Q: What does PBEsol give for O vacancy in monoclinic HfO2(010) stack with TiN(001) electrodes and 7.5 extra O per nm² (d = 2.1 Å from the electrode's outermost plane, interface 2, 2 Hf + 1 Ti coordination, 9.4×10¹³ cm^-2) (remark: one site in one model; includes a wider rearrangement of the stack; only its sign was checked against measurements)?
A: The change in n-type Schottky barrier height, ΔSBH_n (positive with rising EWF) is -0.10 eV.